When tetragonal Ca2CuLa (space group P4mm) is calculated with r2SCAN, the lattice constant a is 3.654 angstrom, the c-axis length is 9.715 angstrom, the D_calc is 3.618 g/cm³, the average nearest-neighbor distance ⟨dNN⟩ is 3.233 angstrom and the shortest interatomic distance is 3.067 angstrom.
We ran r2SCAN on Mg6Cd9Bi2Se13 (space group Cm) (far pair) and found that its lattice constant a is 13.81 angstrom, its lattice constant b is 13.12 angstrom, its c-axis length is 10.43 angstrom and its shortest Bi–Bi distance is 6.894 angstrom.
We ran r2SCAN on a vanadium-on-Sb substitution in famatinite Cu3S4Sb (space group I-42m) (sublattice concentration 1/4) and found that its lattice constant a is 5.339 angstrom, its c-axis length is 10.61 angstrom, its mean distance between the dopant and its 4 nearest neighbours is 2.209 angstrom and its ΔV/V (per-atom volumes) is -2.347 %.
We ran r2SCAN on a Sb-on-Si substitution (site 4 of 4) in monoclinic Co5Ni3Si4 (space group Pm) (sublattice concentration 1/8) and found that its lattice constant a is 4.930 angstrom, its lattice constant b is 3.710 angstrom, its c-axis length is 7.089 angstrom, its mean distance between the dopant and its 10 nearest neighbours is 2.502 angstrom and its ΔV/V (per-atom volumes) is 3.866 %.
When Cu2CdSnSe3Te (space group P1) is calculated with r2SCAN, the lattice constant a is 5.951 angstrom, the lattice constant b is 5.953 angstrom and the c-axis length is 7.187 angstrom.
We ran PBEsol on hexagonal O8U3 (space group P-62m) and found that its lattice constant a is 6.760 angstrom, its c-axis length is 4.125 angstrom, its D_calc is 8.567 g/cm³, its average nearest-neighbor distance ⟨dNN⟩ is 2.105 angstrom and its shortest interatomic distance is 2.063 angstrom. In experiments on O8U3 (Amm2), the density is 8.38 g/cm³.
When a Sn-on-Bi substitution (site 2 of 4) in tetragonal Bi8La4Ni3 (space group P-4m2) (sublattice concentration 1/16) is calculated with r2SCAN, the lattice constant a is 4.570 angstrom, the c-axis length is 19.98 angstrom, the mean distance between the dopant and its 8 nearest neighbours is 3.370 angstrom and the ΔV/V (per-atom volumes) is -0.428 %.
We ran HSE06 on orthorhombic CdN2Ti (space group Pna2_1) and found that its lattice constant a is 5.853 angstrom, its lattice constant b is 6.906 angstrom, its c-axis length is 5.500 angstrom, its D_calc is 5.626 g/cm³, its average nearest-neighbor distance ⟨dNN⟩ is 1.998 angstrom and its mean Cd–neighbor distance (4 nearest neighbors) is 2.279 angstrom.
When S substituting for N in FeCo2PdN (space group P2/m) (1 in 6) is calculated with PBEsol, the lattice constant a is 3.784 angstrom, the lattice constant b is 3.791 angstrom, the c-axis length is 3.851 angstrom, the mean distance between the dopant and its 6 nearest neighbours is 2.062 angstrom and the ΔV/V (per-atom volumes) is 3.974 %.
We ran r2SCAN on orthorhombic BaGaIn2 (space group Amm2) and found that its lattice constant a is 7.512 angstrom, its lattice constant b is 5.074 angstrom, its c-axis length is 12.04 angstrom, its D_calc is 6.320 g/cm³, its average nearest-neighbor distance ⟨dNN⟩ is 3.054 angstrom and its shortest interatomic distance is 2.784 angstrom.
We ran PBEsol on Mg substituting for Cr in NiCr2Te4 (space group I41/amd) (1 in 8) and found that its lattice constant a is 7.737 angstrom, its c-axis length is 10.90 angstrom, its mean distance between the dopant and its 6 nearest neighbours is 2.856 angstrom and its ΔV/V (per-atom volumes) is 1.671 %.
When double perovskite Bi2MnNiO6 (space group P2_1/c) is calculated with r2SCAN, the lattice constant a is 5.358 angstrom, the lattice constant b is 5.588 angstrom and the c-axis length is 9.347 angstrom.
When NiPt (space group I41/amd) is calculated with PBEsol, the lattice constant a is 3.687 angstrom, the c-axis length is 7.570 angstrom, the D_calc is 16.38 g/cm³, the average nearest-neighbor distance ⟨dNN⟩ is 2.607 angstrom and the shortest interatomic distance is 2.607 angstrom.
We ran PBEsol on monoclinic Ca3Ga4Mg2 (space group C2/m) and found that its lattice constant a is 11.36 angstrom, its lattice constant b is 4.497 angstrom and its c-axis length is 8.801 angstrom.
We ran r2SCAN on an Os-on-Ru substitution (site 2 of 2) in rhombohedral Mg3O6Ru (space group R-3) (sublattice concentration 1/4) and found that its lattice constant a is 8.568 angstrom, its c-axis length is 10.20 angstrom, its mean distance between the dopant and its 6 nearest neighbours is 1.854 angstrom and its ΔV/V (per-atom volumes) is 1.179 %.
When a Ca-on-K substitution in monoclinic KTe5Tl (space group Cm) (sublattice concentration 1/4) is calculated with r2SCAN, the lattice constant a is 10.93 angstrom, the lattice constant b is 8.938 angstrom, the c-axis length is 5.732 angstrom, the mean distance between the dopant and its 9 nearest neighbours is 3.540 angstrom and the ΔV/V (per-atom volumes) is -2.183 %.
When a Fe-on-Cu substitution in lautite (AsCuS) (space group Pnma) (sublattice concentration 1/8) is calculated with r2SCAN, the lattice constant a is 11.36 angstrom, the lattice constant b is 3.761 angstrom, the c-axis length is 5.416 angstrom, the mean distance between the dopant and its 4 nearest neighbours is 2.298 angstrom and the ΔV/V (per-atom volumes) is 0.076 %.
We ran r2SCAN on tetragonal MgN2Zr (space group I4_1/amd) and found that its lattice constant a is 4.458 angstrom, its c-axis length is 9.209 angstrom, its D_calc is 5.211 g/cm³, its average nearest-neighbor distance ⟨dNN⟩ is 2.217 angstrom and its shortest interatomic distance is 2.212 angstrom.
We ran r2SCAN on Mg substituting for Sc in YScAl2N4 (space group P2/m) (1 in 4) and found that its lattice constant a is 5.352 angstrom, its lattice constant b is 3.120 angstrom, its c-axis length is 5.380 angstrom, its mean distance between the dopant and its 6 nearest neighbours is 2.279 angstrom and its ΔV/V (per-atom volumes) is -0.663 %.
We ran r2SCAN on β-BiCsS2 and found that its lattice constant a is 7.965 angstrom, its lattice constant b is 9.609 angstrom and its c-axis length is 7.413 angstrom.
When rhombohedral Ag7Cu2 (space group R-3) is calculated with r2SCAN, the lattice constant a is 4.939 angstrom and the c-axis length is 20.57 angstrom.
When Co substituting for Au (site 2 of 3) in La2Au4AgGa3 (space group C222) (1 in 12) is calculated with r2SCAN (remark: doubtful: the cells may differ in a second way, such as a distortion that only some of them made, so their differences needn't come from the stated change), the lattice constant a is 6.243 angstrom, the lattice constant b is 6.437 angstrom, the c-axis length is 10.46 angstrom, the mean distance between the dopant and its 4 nearest neighbours is 2.440 angstrom and the ΔV/V (per-atom volumes) is -1.447 %.
We ran PBEsol on a (311) film of PtAl2 (about 7 Å thick) and found that its lattice constant a is 4.169 angstrom, its lattice constant b is 13.83 angstrom, its average nearest-neighbor distance ⟨dNN⟩ is 2.466 angstrom and its vertical distance between the top and bottom atoms is 5.973 angstrom.
When tetragonal NiRu2Sc3 (space group P4/mmm) is calculated with PBEsol, the lattice constant a is 3.173 angstrom, the c-axis length is 9.331 angstrom, the D_calc is 6.995 g/cm³, the average nearest-neighbor distance ⟨dNN⟩ is 2.712 angstrom and the mean Sc–neighbor distance (8 nearest neighbors) is 2.730 angstrom.
We ran PBEsol on rhombohedral MnNi3 (space group R-3m) and found that its lattice constant a is 4.953 angstrom, its c-axis length is 18.21 angstrom, its D_calc is 8.924 g/cm³, its average nearest-neighbor distance ⟨dNN⟩ is 2.452 angstrom and its shortest interatomic distance is 2.435 angstrom.
We ran r2SCAN on Mo substituting for Hf (3-fold site) in Hf5Co2Sb (space group Fmmm) (1 in 20) and found that its lattice constant a is 9.982 angstrom, its lattice constant b is 9.577 angstrom, its c-axis length is 12.76 angstrom, its mean distance between the dopant and its 3 nearest neighbours is 2.572 angstrom and its ΔV/V (per-atom volumes) is -1.696 %.
We ran r2SCAN on monoclinic CaN6Y3Zr2 (space group C2/m) and found that its lattice constant a is 14.67 angstrom, its lattice constant b is 3.371 angstrom, its c-axis length is 6.782 angstrom, its D_calc is 5.827 g/cm³, its average nearest-neighbor distance ⟨dNN⟩ is 2.299 angstrom and its lattice parameter β (conventional cell) is 103.1 °.
We ran r2SCAN on Nb substituting for Al in hcp Al (space group P63/mmc) (2.08% Nb) and found that its lattice constant a is 2.817 angstrom, its c-axis length is 4.637 angstrom, its mean distance between the dopant and its 12 nearest neighbours is 2.830 angstrom and its ΔV/V (per-atom volumes) is -0.258 %.
When monoclinic Ir2Mg2Si (space group C2/m) is calculated with r2SCAN, the lattice constant a is 8.632 angstrom, the lattice constant b is 8.631 angstrom and the c-axis length is 4.357 angstrom.
We ran r2SCAN on hexagonal CoSn (space group P6_3/mmc) and found that its lattice constant a is 3.855 angstrom, its c-axis length is 5.191 angstrom, its D_calc is 8.831 g/cm³, its average nearest-neighbor distance ⟨dNN⟩ is 2.576 angstrom and its shortest interatomic distance is 2.576 angstrom.
We ran PBEsol on cubic FeS4Yb2 (space group Fd-3m) and found that its lattice constant a is 10.67 angstrom. Measurements on it find a = 10.84 Å (spinel).
We ran HSE06 on an Ir-on-Pd substitution in tetragonal F4Pd (space group I4_1md) (sublattice concentration 1/8) and found that its lattice constant a is 6.600 angstrom, its c-axis length is 6.017 angstrom, its mean distance between the dopant and its 6 nearest neighbours is 1.939 angstrom and its ΔV/V (per-atom volumes) is 0.152 %.